Calculated properties

GaKTe2 in Cccm, No. 66; DFT (LDA) (remark: doubtful: it includes the strain energy of another functional's geometry); E_f: -0.6 eV atom⁻¹